Computed values

Task: estimate the transition-state theory on PBEsol result for an isolated Bi adatom at the B-type step (triangular microfacet) on Hf(0001) (remark: the same calculation in r2SCAN+rVV10 missed its lab check on barriers).
Answer: rate per path of hopping on the terrace (25 °C) 1.4e+10 s⁻¹ and rate per path of hopping on the terrace (100 °C) 3.3e+10 s⁻¹

Task: estimate the transition-state theory on PBEsol with r²SCAN+rVV10's prefactor result for a single Al adatom at a B step (with a triangular microfacet) of Re(0001) (remark: the same calculation in r2SCAN+rVV10 missed its lab check on barriers).
Answer: rate per path of hopping on the terrace (25 °C) 9.7e+08 s⁻¹, rate per path of hopping on the terrace (100 °C) 5.1e+09 s⁻¹, rate per path of hopping on the terrace (250 °C) 3.4e+10 s⁻¹ and rate per path of hopping on the terrace (400 °C) 9.9e+10 s⁻¹

Task: estimate the transition-state theory on RPBE with r²SCAN+rVV10's prefactor result for an isolated Mn adatom at the A step of stepped Al(111) (square microfacet) (remark: the same calculation in r2SCAN+rVV10 missed its lab check on barriers; the adatom is metastable, as it's lower once it enters or rearranges the surface; only a scale, as the barrier is under 3 kT).
Answer: rate per path of hopping on the terrace (25 °C) 4.6e+11 s⁻¹, rate per path of hopping on the terrace (100 °C) 6.2e+11 s⁻¹, rate per path of hopping on the terrace (250 °C) 8.9e+11 s⁻¹ and rate per path of hopping on the terrace (400 °C) 1.1e+12 s⁻¹

Task: estimate the transition-state theory on PBEsol with r²SCAN+rVV10's prefactor result for an isolated Ta adatom at the B-type step (triangular microfacet) on Mg(0001) (remark: the same calculation in r2SCAN+rVV10 missed its lab check on barriers; only a scale, as the barrier is under 3 kT).
Answer: rate per path of hopping on the terrace (400 °C) 1.2e+11 s⁻¹

Q: What does transition-state theory on PBEsol with r²SCAN+rVV10's prefactor give for an isolated Fe adatom at the B-type step (triangular microfacet) on Cu(111) (remark: the same calculation in r2SCAN+rVV10 missed its lab check on barriers; only a scale, as the barrier is under 3 kT)?
A: The rate per path of hopping on the terrace (25 °C) is 4.2e+11 s⁻¹, the rate per path of hopping on the terrace (100 °C) is 5.8e+11 s⁻¹, the rate per path of hopping on the terrace (250 °C) is 8.4e+11 s⁻¹ and the rate per path of hopping on the terrace (400 °C) is 1e+12 s⁻¹.

Q: What does transition-state theory on r²SCAN+rVV10 give for an isolated Zn adatom at the A step of stepped Au(111) (square microfacet) (remark: this method missed its lab check on barriers)?
A: The rate per path of hopping on the terrace (25 °C) is 1.9e+10 s⁻¹ and the rate per path of hopping on the terrace (100 °C) is 4.7e+10 s⁻¹.

Task: estimate the transition-state theory on RPBE result for an isolated Pd adatom at the A step of stepped Ni(111) (square microfacet) (remark: the same calculation in r2SCAN+rVV10 missed its lab check on barriers; only a scale, as the barrier is under 3 kT).
Answer: rate per path of hopping on the terrace (25 °C) 9.9e+10 s⁻¹, rate per path of hopping on the terrace (100 °C) 1.7e+11 s⁻¹, rate per path of hopping on the terrace (250 °C) 3.2e+11 s⁻¹ and rate per path of hopping on the terrace (400 °C) 4.5e+11 s⁻¹

Q: What does transition-state theory on r²SCAN+rVV10 with PBEsol's prefactor give for a single Al adatom at a B step (with a triangular microfacet) of Rh(111) (remark: this method missed its lab check on barriers; the slab's magnetism may be an artefact)?
A: The rate per path of hopping on the terrace (25 °C) is 1.1e+09 s⁻¹, the rate per path of hopping on the terrace (100 °C) is 5.9e+09 s⁻¹, the rate per path of hopping on the terrace (250 °C) is 3.8e+10 s⁻¹ and the rate per path of hopping on the terrace (400 °C) is 1.1e+11 s⁻¹.

Task: estimate the transition-state theory on PBEsol result for a single Zn adatom at an A step (with a square microfacet) of Pd(111) (remark: the same calculation in r2SCAN+rVV10 missed its lab check on barriers).
Answer: rate per path of hopping on the terrace (25 °C) 1.5e+10 s⁻¹ and rate per path of hopping on the terrace (100 °C) 4.1e+10 s⁻¹